DFT-HSE06 gives Si substituting for C near the SiO2/4H-SiC interfaces on the (0001) and (000-1) faces, model 3 (3.0 Å into the 4H-SiC from interface 2, the C face, (000-1), of 4H-SiC against SiO2, at a site bonded to 4 Si) (remark: one site in one model; one charge is only metastable; this method missed its lab check; includes rebonding) a fixed-geometry -1 → 0 level above the valence-band edge of 4H-SiC of 1.24 eV, a structural relaxation energy after vertical charging, q = -1 to q = 0 of 2.03 eV and a 1D configuration coordinate offset ΔQ, charge states 0/-1 of 12.5 amu^½ Å.